When Hf₂ZrPt (space group #123) is calculated with DFT-LDA, the DOS within ~0.2 eV of EF is 0.762 states/eV per atom and the average Fermi velocity is 3.631 10⁵ m/s.
We ran DFT (r2SCAN) on Bi2In2S (space group R-3m) and found that its DOS within ~0.2 eV of EF is 0.449 states/eV per atom.
We ran DFT (PBEsol) on Ga₃SbNAs₃ (space group #25) (keeping the Ga₃AlNAs₃ lattice) and found that its DOS within ~0.2 eV of EF is 0.421 states/eV per atom.
We ran DFT (r2SCAN) on B19 WIr ((010)-plane biaxial strain: -2.25%, cell clamped out of plane) and found that its DOS within ~0.2 eV of EF is 0.559 states/eV per atom, its average Fermi velocity is 6.282 10⁵ m/s, its strain energy Es is 44.27 meV per atom and its mean in-plane stress σ∥ (positive = tensile) is -22.49 GPa.
When LaAgAs (space group #194) is calculated with DFT (PBEsol), the DOS within ~0.2 eV of EF is 0.884 states/eV per atom, the modulus of rigidity (Hill average) is 41.60 GPa, the modulus of elasticity (Hill average) is 107.0 GPa, the elastic stiffness constant C11 is 164.9 GPa, the elastic stiffness constant C12 is 65.49 GPa and the elastic stiffness constant C13 is 60.83 GPa.
When VRu₂ (space group #71) is calculated with DFT (PBEsol), the DOS within ~0.2 eV of EF is 1.378 states/eV per atom, the average Fermi velocity is 3.404 10⁵ m/s, the modulus of rigidity (Hill average) is 103.4 GPa, the modulus of elasticity (Hill average) is 277.3 GPa, the ν (Hill average) is 0.341 and the polycrystalline longitudinal elastic wave velocity vl is 6.379 km/s.
We ran hybrid DFT (HSE06) on Nb₄C₃N (space group #123) (keeping the Hf₄C₃N lattice) and found that its DOS within ~0.2 eV of EF is 0.377 states/eV per atom.
When Bi₂PS (space group #166) (keeping the Bi₂AsS lattice) is calculated with DFT (PBEsol), the DOS within ~0.2 eV of EF is 0.469 states/eV per atom and the average Fermi velocity is 8.435 10⁵ m/s.